When the gas-phase dissociation CoCp(CO)(NMe3) → CoCp(NMe3) + CO is calculated with ωB97M-V//ωB97X-D3(BJ) (remark: not checked against measurements; a ground state's spin is unsure), the bond dissociation energy at 0 K is 1.04 eV.
When the gas-phase dissociation MoO2(NEtMe) → MoO2 + NEtMe is calculated with CCSD(T)//ωB97X-D3(BJ) (remark: not checked against measurements; some of this molecule's thresholds have a large triples correction), the bond dissociation energy at 0 K is 4.06 eV.
We ran CCSD(T)//ωB97X-D3(BJ) on the isolated SbCl3(thf) complex splitting into SbCl3 and THF (thf: tetrahydrofuran) (remark: not checked against measurements) and found that its bond dissociation energy at 0 K is 0.46 eV.
We ran B2GP-PLYP-D3(BJ)//ωB97X-D3(BJ) on the gas-phase dissociation Ti(OMe)4(NHMe2) → Ti(OMe)3(NHMe2) + OCH3 (remark: not checked against measurements) and found that its bond dissociation energy at 0 K is 4.03 eV.
We ran CCSD(T)//ωB97X-D3(BJ) on the gas-phase dissociation AlCl2(NHtBu) → AlCl2 + NHtBu (remark: not checked against measurements) and found that its bond dissociation energy at 0 K is 4.36 eV.
We ran B2GP-PLYP-D3(BJ)//ωB97X-D3(BJ) on the gas-phase dissociation Mg(OH)(dmap) → Mg(OH) + dmap (dmap: 1-dimethylamino-2-propoxo) (remark: not checked against measurements) and found that its bond dissociation energy at 0 K is 5.00 eV.
When the gas-phase dissociation Fe(CO)3(py) → Fe(CO)2(py) + CO (py: pyridine) is calculated with r2SCAN-D4//ωB97X-D3(BJ) (remark: not checked against measurements), the bond dissociation energy at 0 K is 1.74 eV.
When the gas-phase dissociation Pd(MeCp)(allyl) → Pd(MeCp) + allyl is calculated with B2GP-PLYP-D3(BJ)//ωB97X-D3(BJ) (remark: not checked against measurements), the bond dissociation energy at 0 K is 3.38 eV.
When the gas-phase dissociation In(OH)(Me-amd)2 → In(Me-amd)2 + OH (Me-amd: N,N'-dimethylacetamidinato) is calculated with ωB97M-V//ωB97X-D3(BJ) (remark: not checked against measurements), the bond dissociation energy at 0 K is 3.95 eV.
We ran r2SCAN-D4//ωB97X-D3(BJ) on the gas-phase dissociation Cr(CO)5(NCMe) → Cr(CO)4(NCMe) + CO (NCMe: acetonitrile) (remark: not checked against measurements) and found that its bond dissociation energy at 0 K is 1.73 eV.
We ran r2SCAN-D4//ωB97X-D3(BJ) on the isolated-molecule dissociation SeH(hmds) → SeH + hmds (hmds: bis(trimethylsilyl)amido) (remark: not checked against measurements) and found that its bond dissociation energy at 0 K is 2.34 eV.
We ran CCSD(T)//ωB97X-D3(BJ) on the gas-phase dissociation SiI(OMe)3 → Si(OMe)3 + I (remark: not checked against measurements) and found that its bond dissociation energy at 0 K is 3.57 eV.
We ran PBE0-D3(BJ)//ωB97X-D3(BJ) on the gas-phase dissociation AlCl2(iPr-amd) → AlCl(iPr-amd) + Cl (iPr-amd: N,N'-diisopropylacetamidinato) (remark: not checked against measurements) and found that its bond dissociation energy at 0 K is 5.27 eV.
We ran ωB97M-V//ωB97X-D3(BJ) on the gas-phase dissociation CoFCl(tmeda) → CoF(tmeda) + Cl (tmeda: tetramethylethylenediamine) (remark: not checked against measurements) and found that its bond dissociation energy at 0 K is 4.56 eV.
We ran CCSD(T)//ωB97X-D3(BJ) on the gas-phase dissociation Te(tBu)Cl → TeCl + tBu (remark: not checked against measurements) and found that its bond dissociation energy at 0 K is 2.14 eV.
We ran ωB97M-V//ωB97X-D3(BJ) on the gas-phase dissociation Hf(NMe2)3(NSi2H6) → Hf(NMe2)3 + NSi2H6 (remark: not checked against measurements) and found that its bond dissociation energy at 0 K is 5.20 eV.
When the gas-phase dissociation AsMe2(OSiMe3) → AsMe2 + OSiMe3 is calculated with ωB97M-V//ωB97X-D3(BJ) (remark: not checked against measurements), the bond dissociation energy at 0 K is 3.73 eV.
We ran r2SCAN-D4//ωB97X-D3(BJ) on the gas-phase dissociation Fe(C2Me2)(CO)4 → Fe(C2Me2)(CO)3 + CO (C2Me2: 2-butyne) (remark: not checked against measurements) and found that its bond dissociation energy at 0 K is 0.83 eV.
When the gas-phase dissociation SnCl2(NEtMe) → SnCl2 + NEtMe is calculated with CCSD(T)//ωB97X-D3(BJ) (remark: not checked against measurements), the bond dissociation energy at 0 K is 1.07 eV.
When the gas-phase dissociation MnCpF → MnF + Cp is calculated with CCSD(T)//ωB97X-D3(BJ) (remark: not checked against measurements), the bond dissociation energy at 0 K is 3.39 eV.
We ran r2SCAN-D4//ωB97X-D3(BJ) on the gas-phase dissociation CrO2H(NMe2) → CrO2H + NMe2 (remark: not checked against measurements; the double hybrid and the other functionals disagree) and found that its bond dissociation energy at 0 K is 3.45 eV.
When the gas-phase dissociation TaCl4(NH2) → TaCl3(NH2) + Cl is calculated with CCSD(T)//ωB97X-D3(BJ) (remark: not checked against measurements), the bond dissociation energy at 0 K is 3.93 eV.
When the unimolecular decomposition of WF4Cl2(g) to WF3Cl2(g) and F(g) is calculated with CCSD(T)//ωB97X-D3(BJ) (remark: not checked against measurements; some of this molecule's thresholds have a large triples correction), the bond dissociation energy at 0 K is 4.34 eV.
When the gas-phase dissociation SnH2(NMe2)2 → SnH2(NMe2) + NMe2 is calculated with CCSD(T)//ωB97X-D3(BJ) (remark: not checked against measurements), the bond dissociation energy at 0 K is 2.59 eV.